First-principles data

Compound	System	Functional	Remark	Result
substrate-free ZrO₂ film with a thickness of 5 cation layers, cut parallel to the (111) plane of the polar Pca21 crystal	c-axis polarization, 1 HCl added to each side of the slab, in-plane cell area 46 Å²	r2SCAN+rVV10	not checked against measurements; it may have no barrier to the lower form; only metastable	ECoN in cation layer 1 (numbered from the positive face of the polarization) 5.8; ECoN in cation layer 2 (numbered from the positive face of the polarization) 6.3; ECoN in cation layer 3 (numbered from the positive face of the polarization) 6.5; ECoN in cation layer 4 (numbered from the positive face of the polarization) 6.4; ECoN in cation layer 5 (numbered from the positive face of the polarization) 5.9
freestanding HfO₂ membrane with (101) faces and 5 cation layers, derived from the tetragonal P42/nmc polymorph	H₂O adsorbed on both surfaces at 2 per 45 Å² each, indexed to lattice parameters 3.6, 3.6 and 5.2 Å	r2SCAN+rVV10	not checked against measurements; it may have no barrier to the lower form; only metastable	mean effective coordination number CN_eff for cation plane 1 from the top surface and its counterpart from the bottom surface 6.3; mean effective coordination number CN_eff for cation plane 2 from the top surface and its counterpart from the bottom surface 6.5; mean effective coordination number CN_eff for cation plane 3 from the top surface and its counterpart from the bottom surface 6.7
freestanding Hf₀.₅Zr₀.₅O₂ membrane with (112) faces and 8 cation layers, derived from the tetragonal P42/nmc polymorph	indexing cell: 3.6 × 3.6 × 5.2 Å, cation order: alternating Hf/Zr planes, H₂O coverage: 5 per 37 Å² cell on each face	r2SCAN+rVV10	not checked against measurements; the film left that phase as it relaxed, and what it became depends on the search	mean effective coordination number CN_eff for cation plane 1 from the top surface and its counterpart from the bottom surface 6.8; mean effective coordination number CN_eff for cation plane 2 from the top surface and its counterpart from the bottom surface 6.6; mean effective coordination number CN_eff for cation plane 3 from the top surface and its counterpart from the bottom surface 6.8; mean effective coordination number CN_eff for cation plane 4 from the top surface and its counterpart from the bottom surface 6.7